Computed values

[DFT (r2SCAN)] amorphous InGaZnO4 of low density (5.53 g/cm³), O atom (bonded to 2 Ga and 1 Zn; 3.40 Å from the defect) at interstitial H (charge -1; as a hydroxyl; nearest metals In at 2.5 Å, In at 2.7 Å, Ga at 2.9 Å, In at 3.0 Å and Ga at 3.0 Å) (remark: such values missed their lab check; a learned potential made the glass; it may ionize in a larger cell; metals trap two of the electrons, and in HSE06 such forms are almost never as stable as charge +1): quadrupole coupling C_Q of ¹⁷O = 5.04 MHz, field-gradient asymmetry η = 0.40